Computed values

We ran r2SCAN meta-GGA on an O atom (bonded to 1 In and 2 Ga; 3.64 Å from the defect) at an O vacancy (charge +2; the missing O was bonded to 1 In, 2 Ga and 1 Zn; nearest metals Ga at 2.3 Å, In at 2.4 Å, Ga at 2.5 Å, Ga at 2.8 Å and Zn at 2.9 Å) in amorphous InGaZnO4 (remark: not checked against measurements; a learned potential made the glass; without the cell's charged background, about 0.2 eV higher per unit of positive charge; with the core hole its sign may differ) and found that its O 1s XPS binding energy shift (initial-state approximation) referenced to the mean of all O sites in the defect-free film is 0.22 eV and its initial-state contribution to the O 1s binding energy shift, referenced to the same atom with no defect present is 0.05 eV.